{"compound": "amorphous GaZnO_x (Ga/Zn = 1/1)", "system": "Ga atom (bonded to 5 O; 3.48 Å from the defect) at interstitial H (charge -1; as H on metal; nearest metals Ga at 1.6 Å, Zn at 2.2 Å, Ga at 2.5 Å, Zn at 2.9 Å and Zn at 3.0 Å)", "method": "DFT (r2SCAN)", "remark": "such values missed their lab check; a learned potential made the glass; usually not the lowest form at this charge", "quadrupole coupling C_Q of ⁷¹Ga [MHz]": -24.4, "field-gradient asymmetry η": 0.66}
{"compound": "amorphous mixed oxide of indium, gallium and zinc in the atomic proportions 4:1:1", "system": "Ga atom (bonded to 4 O at 1.82 to 1.87 Å) (the 3rd highest in coupling of 3 such), undefected host, quenched structure no. 5", "method": "LAK on r2SCAN geometries", "remark": "such values missed their lab check; a learned potential made the glass", "quadrupole coupling C_Q of ⁷¹Ga [MHz]": -14.9}
{"compound": "amorphous In-Ga-Zn oxide (In:Ga:Zn = 1:4:1)", "system": "Ga atom (bonded to 5 O; 3.53 Å from the defect) at an O vacancy holding one H (charge +1; as H on metal; the missing O was bonded to 1 In, 2 Ga and 1 Zn; nearest metals Ga at 1.8 Å, Zn at 2.1 Å, Ga at 2.3 Å, In at 2.4 Å and Ga at 3.5 Å)", "method": "LAK on r2SCAN geometries", "remark": "such values missed their lab check; a learned potential made the glass", "quadrupole coupling C_Q of ⁷¹Ga [MHz]": 11.5}
{"compound": "amorphous GaZnO_x (Ga/Zn = 1/2)", "system": "Ga atom (bonded to 4 O; 2.66 Å from the defect) at interstitial H (charge -1; as a hydroxyl; nearest metals Zn at 2.2 Å, Zn at 2.4 Å, Zn at 2.4 Å, Zn at 2.5 Å and Zn at 2.6 Å)", "method": "HSE06 on r2SCAN geometries", "remark": "such values missed their lab check; a learned potential made the glass; metals trap two of the electrons, and in HSE06 such forms are almost never as stable as charge +1; includes a lasting rearrangement of the glass", "quadrupole coupling C_Q of ⁷¹Ga [MHz]": 16.0}
{"compound": "amorphous mixed oxide of indium, gallium and zinc in the atomic proportions 4:2:3", "system": "Ga atom (with a share of the trapped electrons; neighbours O at 1.84, 1.91 and 2.11 Å; nearest metal Zn at 2.46 Å; 1.49 Å from the defect) at an O vacancy with one H 2.2 Å away (charge -1; as H on metal; the missing O was bonded to 1 In, 1 Ga and 2 Zn; the metals nearest to the vacant site are Zn at 1.4 Å, Ga at 1.5 Å, Zn at 2.0 Å, In at 2.4 Å and Zn at 3.4 Å)", "method": "LAK on r2SCAN geometries", "remark": "such values missed their lab check; a learned potential made the glass; it may ionize in a larger cell; metals trap two of the electrons, and in HSE06 such forms are almost never as stable as charge +1", "quadrupole coupling C_Q of ⁷¹Ga [MHz]": 33.9, "field-gradient asymmetry η": 0.88}
{"compound": "amorphous InGaO_x (In/Ga = 1/5)", "system": "Ga atom (bonded to 5 O at 1.88 to 1.98 Å) (the higher in coupling of 2 such), undefected host, quenched structure no. 7", "method": "r2SCAN with semicore states", "remark": "such values missed their lab check; a learned potential made the glass", "quadrupole coupling C_Q of ⁷¹Ga [MHz]": 20.5}
{"compound": "amorphous GaZnO_x (Ga/Zn = 5/1)", "system": "Ga atom (bonded to 4 O; to 5 O without the defect; 2.28 Å from the defect) at an O vacancy (charge +2; the missing O was bonded to 3 Ga and 1 Zn; nearest metals Ga at 1.9 Å, Ga at 2.3 Å, Zn at 2.5 Å, Ga at 2.8 Å and Ga at 3.0 Å)", "method": "LAK on r2SCAN geometries", "remark": "such values missed their lab check; a learned potential made the glass; includes a lasting rearrangement of the glass", "quadrupole coupling C_Q of ⁷¹Ga [MHz]": -24.3}
{"compound": "amorphous In-Ga-Zn oxide (In:Ga:Zn = 1:3:6)", "system": "Ga atom (bonded to 4 O; to 5 O without the defect; 3.27 Å from the defect) at two interstitial H from a split H2 (charge 0; as one H on metal and a hydroxyl; the metals nearest to either H are Zn at 1.7 Å, Zn at 1.8 Å, Ga at 2.3 Å, Zn at 2.5 Å and In at 2.7 Å)", "method": "HSE06 on r2SCAN geometries", "remark": "such values missed their lab check; a learned potential made the glass", "quadrupole coupling C_Q of ⁷¹Ga [MHz]": 31.3}
{"compound": "amorphous mixed oxide of indium, gallium and zinc in the atomic proportions 2:3:1", "system": "Ga atom (bonded to 4 O; to 5 O without the defect; 2.36 Å from the defect) at an O vacancy (charge 0; the missing O was bonded to 2 In and 2 Ga; nearest metals In at 1.9 Å, Ga at 1.9 Å, Ga at 2.4 Å, In at 2.4 Å and In at 3.6 Å)", "method": "DFT (r2SCAN)", "remark": "such values missed their lab check; a learned potential made the glass", "quadrupole coupling C_Q of ⁷¹Ga [MHz]": 13.9, "field-gradient asymmetry η": 0.83}
{"compound": "amorphous InGaO_x (In/Ga = 1/2)", "system": "Ga atom (bonded to 5 O at 1.91 to 2.03 Å), undefected host, quenched structure no. 4", "method": "r2SCAN with semicore states", "remark": "such values missed their lab check; a learned potential made the glass", "quadrupole coupling C_Q of ⁷¹Ga [MHz]": -14.9}
{"compound": "amorphous In-Ga-Zn oxide (In:Ga:Zn = 1:3:2)", "system": "Ga atom (bonded to 4 O; 3.53 Å from the defect) at an O vacancy (charge 0; the missing O was bonded to 2 Ga and 1 Zn; nearest metals Ga at 1.5 Å, Ga at 1.6 Å, Zn at 1.9 Å, Ga at 3.5 Å and Zn at 3.5 Å)", "method": "DFT (r2SCAN)", "remark": "such values missed their lab check; a learned potential made the glass", "quadrupole coupling C_Q of ⁷¹Ga [MHz]": 17.3, "field-gradient asymmetry η": 0.30}
{"compound": "amorphous mixed oxide of indium, gallium and zinc in the atomic proportions 3:2:1", "system": "Ga atom (bonded to 5 O; 2.49 Å from the defect) at interstitial H (charge -1; as a hydroxyl; nearest metals Ga at 2.5 Å, In at 2.7 Å, In at 2.9 Å, In at 2.9 Å and In at 3.0 Å)", "method": "LAK on r2SCAN geometries", "remark": "such values missed their lab check; a learned potential made the glass; it may ionize in a larger cell; metals trap two of the electrons, and in HSE06 such forms are almost never as stable as charge +1; includes a lasting rearrangement of the glass", "quadrupole coupling C_Q of ⁷¹Ga [MHz]": -13.1}